[HISS] Y₄AlSe₂ (Cmcm): DOS within ~0.4 eV of EF = 0.530 states/eV per atom
[DFT-PBEsol] Y8PtSe3S4 (R-3m), neutral S-on-Se antisite, 32-atom cell: DOS within ~0.4 eV of EF = 0.462 states/eV per atom
[rMS-RPBEl] Mg₃Pd₄In₂ (P3̄m1), Sn replacing In, 1/8 substitution: DOS within ~0.4 eV of EF = 0.367 states/eV per atom
[DFT-PBEsol] Ni₃Cu₂Ga (C2/m): DOS within ~0.4 eV of EF = 0.516 states/eV per atom
[DFT-PBEsol] RbVSe₂ (Fddd): DOS within ~0.4 eV of EF = 0.584 states/eV per atom, spin polarization near the Fermi level = -10.49 %, maximum local spin moment = 0.420 μB
[DFT-r2SCAN] V₃Ru (Fm3̄m), neutral missing Ru atom, calculated in a cell of 32 atoms: DOS within ~0.4 eV of EF = 0.895 states/eV per atom
[rMS-RPBEl] UReB₃ (P6₃/mmc), Zr replacing U, 1/12 substitution: DOS within ~0.4 eV of EF = 0.657 states/eV per atom
[DFT (LDA)] Mg₄Co (C2/c): DOS within ~0.4 eV of EF = 0.629 states/eV per atom, spin polarization near the Fermi level = -32.05 %, maximum local spin moment = 0.871 μB
[DFT (LDA)] Ir₂CoNiRh₂Al₈ (Imm2): DOS within ~0.4 eV of EF = 0.416 states/eV per atom
[DFT-r2SCAN] TiCo₂Al₂ (I4/mmm), Zr replacing Ti, 1/5 substitution: DOS within ~0.4 eV of EF = 0.726 states/eV per atom, spin polarization near the Fermi level = -43.15 %, cell spin magnetic moment = 18.52 μB, maximum local spin moment = 1.630 μB
[DFT-r2SCAN] FePd₆In (P4/mmm), Zn replacing In, 1/4 substitution: DOS within ~0.4 eV of EF = 0.673 states/eV per atom, spin polarization near the Fermi level = -17.18 %, cell spin magnetic moment = 18.45 μB, maximum local spin moment = 3.586 μB
[DFT-PBEsol] Sr₂AgZn₄Ga₃ (P4̄m2), neutral Ag on the Zn site (site 3 of 3), calculated in a cell of 30 atoms: DOS within ~0.4 eV of EF = 0.424 states/eV per atom
[DFT (LDA)] ScHfCu (I4mm): DOS within ~0.4 eV of EF = 1.157 states/eV per atom
[DFT (LDA)] ordered Sn₀.₄Si₀.₁Ge₀.₅ (Cm), neutral missing Sn atom (site 3 of 4), calculated in a cell of 30 atoms: DOS within ~0.4 eV of EF = 0.217 states/eV per atom
[HSE12s] La₃Rh₂ (R3̄), Hf replacing La (4-fold site), 1/18 substitution: DOS within ~0.4 eV of EF = 0.676 states/eV per atom
[DFT-PBEsol] TaPd₂ (Immm), Pt replacing Pd, 1/18 substitution: DOS within ~0.4 eV of EF = 0.580 states/eV per atom
[r²SCAN+SOC] Sc6Ag5Bi (C2/m), Nb substituting for Sc (next to 6 Ag, 2 Bi and 6 Sc), 1 in 12: DOS within ~0.4 eV of EF = 0.804 states/eV per atom
[r²SCAN+rVV10] PdCo7Si2Ge2 (Pm), neutral Si-on-Ge antisite (site 1 of 2), 24-atom cell: DOS within ~0.4 eV of EF = 0.612 states/eV per atom, spin polarization near the Fermi level = -40.74 %, cell spin magnetic moment = 11.55 μB, maximum local spin moment = 1.288 μB
[DFT (LDA)] B20 NiSi (P213), Fe substituting for Ni, 1 in 16 (remark: doubtful: the average over energy may be far from the value at the Fermi level itself, and can even change the other way): DOS within ~0.4 eV of EF = 0.353 states/eV per atom
[TM] ScMo₃Fe₈ (P3m1) (remark: doubtful): DOS within ~0.4 eV of EF = 1.123 states/eV per atom, spin polarization near the Fermi level = 0.73 %, maximum local spin moment = 2.188 μB
[DFT-HSE06] rutile IrO₂, Co replacing Ir, 25% Co doping: DOS within ~0.4 eV of EF = 0.316 states/eV per atom
[BEEF-vdW] HfTi₄MoN₆ (C2/m), neutral Hf on the Ti site (site 2 of 2), calculated in a cell of 36 atoms: DOS within ~0.4 eV of EF = 0.399 states/eV per atom
[DFT-PBEsol] RhCu (I4₁/amd), neutral Cu on the Rh site, calculated in a cell of 32 atoms: DOS within ~0.4 eV of EF = 1.153 states/eV per atom
[SOGGA] Hf3ZrNb2V2N8 (P1): DOS within ~0.4 eV of EF = 0.304 states/eV per atom, energy relative to the composition-weighted average of Hf₂NbVN₄ and Zr₂NbVN₄ in their Cm forms = -1.551 meV/atom
[DFT-r2SCAN] La₄Ga₃Sn (Pmm2), neutral missing Ga atom (site 1 of 3), calculated in a cell of 32 atoms: DOS within ~0.4 eV of EF = 0.926 states/eV per atom
[DFT-HSE06] Pt₄Cu₅Ge (P1̄), neutral missing Pt atom (next to 7 Cu, 2 Ge and 3 Pt), calculated in a cell of 30 atoms: DOS within ~0.4 eV of EF = 0.235 states/eV per atom
[MS-B86bl] Sc₂Pd₈Te (P4/mmm), Y replacing Sc, 1/6 substitution: DOS within ~0.4 eV of EF = 0.300 states/eV per atom
[HSE12] MoSi2-type Ti₂Pd: DOS within ~0.4 eV of EF = 0.457 states/eV per atom
[r²SCAN+rVV10] 1T-NbSe₂: DOS within ~0.4 eV of EF = 0.529 states/eV per atom
[DFT-r2SCAN] CaPtAuAl₂ (Fmm2): DOS within ~0.4 eV of EF = 0.452 states/eV per atom, polycrystalline shear modulus in the Voigt-Reuss-Hill approximation = 27.30 GPa, isotropic Young's modulus in the Voigt–Reuss–Hill (VRH) scheme = 74.82 GPa, ν (Hill average) = 0.370, speed of sound (longitudinal, polycrystalline) = 4.004 km s⁻¹, isotropic aggregate VS = 1.817 km s⁻¹
[DFT-r2SCAN] Pt3Cu2Al3 (P4mm), neutral Cu vacancy (next to 4 Al and 8 Pt), 32-atom cell: DOS within ~0.4 eV of EF = 0.350 states/eV per atom
[r²SCAN+rVV10] Sr₃RuFe₂O₉ (P3̄m1), Ir replacing Fe, 1/6 substitution: DOS within ~0.4 eV of EF = 0.200 states/eV per atom, spin polarization near the Fermi level = 6.38 %, cell spin magnetic moment = 32.36 μB, maximum local spin moment = 3.678 μB